r²SCAN gives Ti at a Σ = 13 (431)[1̄11] symmetric tilt GB in body-centred cubic Mo (substitutional at a Mo site 2.3 Å from the GB plane, one solute per 1.01 nm²) (remark: this method missed its lab check) a solute binding energy relative to a substitutional site in bulk Mo, negative if bound of 0.22 eV.

r²SCAN+rVV10 predicts that the band of the Hf-O stretch of OH bonded to Hf (mixed with the torsion of OH bonded to Hf; one mode per cell) at the reacting site after the step (O)2HfCl2* + H2O → (O)2HfCl(OH)* + HCl (earlier: HfCl4 binds at O-H and loses Cl as HCl, then the grafted group loses Cl as HCl to another O-H) on hydroxylated m-HfO₂(1̄11) with 2.3 terminal and 2.3 bridging OH groups per nm² (slab model with a cell area of 1.3 nm²) (remark: the product may have lower forms) has an average length of the bonds undergoing the stretching vibration of 2.031 Å, a longitudinal interatomic force constant (Cartesian IFC) of the bond of 13.0 eV/Å² and a contribution of the assigned motion to the band of 75 %.

B2GP-PLYP-D3(BJ)//ωB97X-D3(BJ) gives the gas-phase dissociative electron attachment e⁻ + AlH(nBu) → AlH⁻ + nBu (remark: not checked against measurements) a thermochemical onset at 0 K of 1.65 eV.

r²SCAN with HSE06 band edges gives a Feᵢ center in tetragonal rutile SnO₂ (remark: a lower state may be missing; a further charge may be stable) a maximum stable charge state of 4 e and a lowest charge state that is stable of 1 e.

ωB97M-V//ωB97X-D3(BJ) predicts that the gas-phase dissociation ZnCl(dmae) → Zn(dmae) + Cl (dmae: 2-dimethylaminoethoxo) (remark: not checked against measurements) has a bond dissociation energy at 0 K of 4.74 eV.

GGA-PBEsol predicts that wurtzite ZnO with Sr on 4.17% of the cation sites (stress-free, one quasi-random Zn46Sr2O48 cell, single domain) (remark: not checked against measurements) has an elastic stiffness coefficient c11 (Voigt notation) of 193 GPa, an elastic stiffness coefficient c12 (Voigt notation) of 119 GPa, an elastic stiffness coefficient c13 (Voigt notation) of 107 GPa, an elastic stiffness coefficient c33 (Voigt notation) of 200 GPa and an elastic stiffness coefficient c44 (Voigt notation) of 34 GPa.

CCSD(T)//ωB97X-D3(BJ) predicts that the reaction GeClBr(g) + e⁻ → GeCl⁺(g) + Br(g) + 2e⁻ (remark: not checked against measurements) has a thermochemical onset at 0 K of 10.78 eV.

r²SCAN ΔSCF on r²SCAN+rVV10 geometries gives a surface Ru atom (bonded to 9 Ru, and to C of the adsorbate; level with the adsorbate-free surface's top heavy atom; one of 2 alike) beside reacted W(CO)6 (split into C5O5W (on Ru) and CO (on Ru)) on clean Ru(0001) (surface coverage 0.99 nm⁻²) (remark: its lab check passed, but had no case like this; other products may be lower) a BE(Ru 3d5/2) relative to the Fermi edge with single-line experimental calibration of 279.59 eV, a Ru 3d5/2 chemical shift referenced to the substrate's own Ru 3d5/2 line of -0.41 eV, a Ru 3d5/2 XPS shift due to initial-state effects, measured from the substrate's own peak of -0.35 eV and a ΔBE_final(Ru 3d5/2) vs. substrate peak of -0.06 eV.

RPBE//r²SCAN+rVV10 predicts that the etch step (*Si)(*SiF)SiF2 + HF(g) → (*Si)SiF3 + *SiHF (HF breaking the Si-Si chain bond; once the site has reacted with 1 F2) on (110) surface of silicon with every outermost atom terminated by a single fluorine atom (lateral cell size: 1.25 nm²) (remark: not checked against measurements) has a pre-reaction adsorption energy (negative = favorable) of 0.03 eV and a reaction energy ΔE_r (product relative to isolated reactants) of -0.26 eV.

r²SCAN predicts that a suspended (110)-oriented film, 2.95 nm in thickness, of AlRh in Pm3̄m, no. 221 (thickness of 14 atomic planes) (remark: this method missed its lab check on elements' work functions) has a work function Φ of 4.94 eV.

r²SCAN predicts that an O atom (bonded to 2 In and 1 Ga; to 2 In and 2 Ga without the defect; 2.08 Å from the defect) at an O vacancy (charge +2; the missing O was bonded to 2 In and 1 Ga; nearest metals Ga at 2.1 Å, In at 2.5 Å, In at 2.5 Å, Ga at 2.6 Å and Ga at 3.3 Å) in amorphous InGaZnO₄ (a-InGaZnO₄) (remark: not checked against measurements; a learned potential made the glass; without the cell's charged background, about 0.2 eV higher per unit of positive charge; with the core hole its sign may differ) has an O 1s binding energy shift in the initial-state approximation, relative to the O mean in the pristine film of 0.35 eV and a ΔE_B(O 1s, initial state) with respect to the same site in the defect-free cell of 0.16 eV.

r²SCAN gives gallium-doped wurtzite Al₀.₆₇Sc₀.₃₃N (8.33% of cation sites) ((0001) film, ε_xx = ε_yy = +1%, single SQS cell (Al₂₈Sc₁₆Ga₄N₄₈)) (remark: not checked against measurements) a piezoelectrically stiffened longitudinal sound velocity along the c axis of 8.38 km/s.

GGA-PBEsol predicts that an ordered alloy with Al substituting for 1 of 4 Ga atoms in GaAs in F4̄3m, no. 216 (charge-neutral Ga₃AlAs₄ cell with P4̄3m symmetry, under [111] uniaxial tensile stress, remaining stresses zero) has a Cauchy stress at 15% tensile strain of 13.0 GPa, a Cauchy stress at 16% tensile strain of 13.0 GPa, a Cauchy stress at 17.5% tensile strain of 12.9 GPa and a Cauchy stress at 20% tensile strain of 11.3 GPa.

PBEsol on r²SCAN geometries gives vacancy-mediated migration of Ti in AlRu in Pm3̄m, no. 221 (occupying the Al lattice site, associated with a missing Al atom) (remark: not checked against measurements; the vacancy wasn't relaxed in its final electronic state) a vacancy–solute binding energy, positive for attraction of -0.08 eV.

transition-state theory on optB88-vdW//r²SCAN+rVV10 (no better than guessing on published processes) gives the initial uptake of MoCl5 after the inhibitor butylphosphonic acid (100 Pa; a full layer wherever it stays) on clean Mo(110) vs. AlN(0001) with 75% of the top-layer Al atoms capped by NH₂ and the other 25% by NH₃ (partial pressure of the precursor: 10 Pa) (remark: r2SCAN+rVV10 missed its lab check on sticking probabilities; first steps on ideal surfaces, not a film's selectivity; the limits are for a further step that takes 1 s or no time; this approach missed its lab check on selectivity) a lower bound on the uptake rate on Mo(110) relative to that on AlN at 250 °C, as log10 of -36.0 and an upper limit of log10 of the uptake rate on Mo(110) over that on AlN at 250 °C of 2.9.

detailed balance with unit sticking on r²SCAN+rVV10//rev-vdW-DF2 predicts that HiPr-amd adsorbed on Co(0001) (HiPr-amd: N,N'-diisopropylacetamidine) (remark: the same calculation in rev-vdW-DF2 missed its lab check on binding energies) has a log10 of the desorption rate constant in s⁻¹ at 200 °C of 4.1, a log10 of the desorption rate constant in s⁻¹ at 300 °C of 7.0 and a log10 of the desorption rate constant in s⁻¹ at 400 °C of 9.0.

RPBE predicts that an isolated Ir adatom on W(211) (remark: the same calculation in r2SCAN+rVV10 missed its lab check on metal adatoms) has an adsorption energy relative to the free atom (negative = bound) of -7.041 eV.

rev-vdW-DF2 on r²SCAN+rVV10 geometries predicts that the reaction Al-N + HBr → Al-Br + H-N of one molecule with one Al-N bond in non-crystalline AlN (lowest obtained in a survey of bonds of the same type) (remark: the same calculation in r2SCAN+rVV10 missed its lab check on reaction energies; a learned potential made the glass; the search is unsure in glasses with a metal; the attacked bond doesn't fully break) has an energy of reaction from the separated gas molecule and glass, negative when energetically favored of -0.66 eV.

HSE06 on r²SCAN+rVV10 geometries predicts that a free-standing (011) slab of polar orthorhombic (Pca21) Hf₀.₅Zr₀.₅O₂ with 8 cation layers (polar axis c, Hf and Zr in alternate planes, at +1.5% biaxial strain, with 1 × (OH⁻ added on the positive face and H⁺ added on the negative face) per 39 Å² cell) (remark: not checked against measurements; rough, as the bare film leaves this phase) has a H₂O uptake energy of the bare film, normalised to the number of charge pairs placed on its faces (negative if favourable) of -0.684 eV.

rev-vdW-DF2 on r²SCAN+rVV10 geometries predicts that Sn adatom on a free-standing InSe monolayer containing a single top-layer Se vacancy (remark: not checked against measurements; a trap on the path costs more to leave; assumes that the spin changes freely) has a permeation barrier through the sheet from the upper side, relative to the adsorption site where the atom lands of 1.75 eV and a penetration barrier from below, relative to the landing site of 1.89 eV.

transition-state theory on r²SCAN+rVV10 predicts that RuO4 adsorbed on a full inhibitor layer of acetic acid (bound by AcOH → C2H3O2* + ½ H2; 6.7 per nm²) on clean Cu(111) (supercell area 1.48 nm², p_gas = 10 Pa) (remark: not checked against measurements; the adsorbed precursor is ionized, so this holds only at about one per cell; with estimated vibrations) has a log10 of the equilibrium fractional coverage by the intact molecule at 250 °C, ignoring reactions of -3.5.

r²SCAN+rVV10 predicts that a short-circuited MoN(0001)/Hf₀.₅Zr₀.₅O₂(111)/MoN(0001) capacitor with a polar Pca2_1 film and N-terminated electrodes (6 cation layers thick, ordered alloy, NiAs-type MoN strained to match the film, abrupt interfaces, single domain, polarization relative to cubic fluorite) (remark: this method missed its lab check; the electrode is strained by up to 5.4%; an electrode reconstructed; includes any change in the interface's bonding) has an n-type SBH difference between polarization states (away from minus toward the electrode) of 0.28 eV, a change in electron Schottky barrier height on polarization reversal, scaled to a thick film (P away from minus toward the electrode) of 0.35 eV and an effective screening length of the electrodes of 0.048 Å.

rev-vdW-DF2 gives Mo(NH)Cl adsorbed on Mo/N-terminated β-Mo2N(001) (remark: this method missed its lab check) a ΔE_form (ref. Mo(s), HCl(g), NH₃(g), H₂(g)) of -1.75 eV.

r²SCAN+rVV10 predicts that Ge-substituted wurtzite AlN (cation-site fraction 12.5%) with compensating cation vacancies (cation-site fraction 4.17%) (no applied stress, one quasirandom Al₄₀Ge₆N₄₈ supercell, lowest-energy route found for polarity inversion of 48 f.u., path unconstrained) (remark: not checked against measurements) has a barrier height for polarization switching of 83.9 meV per formula unit.